Calculated properties

Pd2In3 (P-3m1, No. 164), Ca_{In} center (11-fold site), sublattice concentration 1/18
functional: r²SCAN+SOC
density of electronic states g(E) within roughly 0.4 eV on either side of the Fermi level: 0.290 states/eV per atom

Sc8P3S4 (C2/m, No. 12), v_{Sc}× center (next to 1 P and 4 S), simulation box of 30 atoms
functional: MS-B86bl
density of electronic states g(E) within roughly 0.4 eV on either side of the Fermi level: 0.373 states/eV per atom

Ag2CuSiS4 (I-4, No. 82)
functional: HISS
remark: doubtful: the average over energy may be far from the value at the Fermi level itself, and can even change the other way
density of electronic states g(E) within roughly 0.4 eV on either side of the Fermi level: 0.496 states/eV per atom

La3TiPd12 (P4/mmm, No. 123)
functional: GAM
density of electronic states g(E) within roughly 0.4 eV on either side of the Fermi level: 0.308 states/eV per atom

NbWMoSe6 (Cm, No. 8)
functional: r²SCAN+SOC
density of electronic states g(E) within roughly 0.4 eV on either side of the Fermi level: 0.346 states/eV per atom

Ca2Pt4AgGa3 (P-4m2)
functional: HSE06 hybrid DFT
density of electronic states g(E) within roughly 0.4 eV on either side of the Fermi level: 0.296 states/eV per atom

GeCr2VSe4S2 (P1, No. 1)
functional: BEEF-vdW
density of electronic states g(E) within roughly 0.4 eV on either side of the Fermi level: 0.424 states/eV per atom
electron spin polarization in an energy window around EF: 63.12 %
largest on-site spin moment: 2.859 Bohr magnetons

Ta3Nb2TiC6 (P1), neutral Ta vacancy (site 3 of 3), 24-atom cell
functional: BEEF-vdW
density of electronic states g(E) within roughly 0.4 eV on either side of the Fermi level: 0.284 states/eV per atom

Mo2Co2Ni3Si8 (R3m, No. 160), As_{Si} center (site 6 of 8), sublattice concentration 1/24
functional: vdW-DF3-opt2
density of electronic states g(E) within roughly 0.4 eV on either side of the Fermi level: 0.461 states/eV per atom

TiSiGe (Pm, No. 6)
functional: r2SCAN meta-GGA
remark: doubtful: the average over energy may be far from the value at the Fermi level itself, and can even change the other way
density of electronic states g(E) within roughly 0.4 eV on either side of the Fermi level: 0.295 states/eV per atom

Sc3Cu2Al7 (C2/m, No. 12), v_{Al}× center (6-fold site), simulation box of 36 atoms
functional: DFT-LDA
density of electronic states g(E) within roughly 0.4 eV on either side of the Fermi level: 0.502 states/eV per atom

Fe3Co5Pd2 (P3m1, No. 156), Al_{Fe} center (site 3 of 3), 16.7% Al doping
functional: r2SCAN meta-GGA
density of electronic states g(E) within roughly 0.4 eV on either side of the Fermi level: 0.889 states/eV per atom
electron spin polarization in an energy window around EF: -67.40 %
total spin moment ms of the cell: 33.63 Bohr magnetons
largest on-site spin moment: 3.045 Bohr magnetons

TiRhPdCu (Pmmm, No. 47), Zr_{Ti} center, sublattice concentration 1/8
functional: HSE06 hybrid DFT
density of electronic states g(E) within roughly 0.4 eV on either side of the Fermi level: 0.237 states/eV per atom

BaPd2Cu3 (P6/mmm, No. 191)
functional: r2SCAN meta-GGA
density of electronic states g(E) within roughly 0.4 eV on either side of the Fermi level: 0.287 states/eV per atom

Zr4GaAl (P4/mcc, No. 124), Sn_{Ga} center, sublattice concentration 1/4
functional: DFT (PBEsol)
density of electronic states g(E) within roughly 0.4 eV on either side of the Fermi level: 1.067 states/eV per atom

SrZn2AlSi (C2, No. 5)
functional: r2SCAN meta-GGA
density of electronic states g(E) within roughly 0.4 eV on either side of the Fermi level: 0.214 states/eV per atom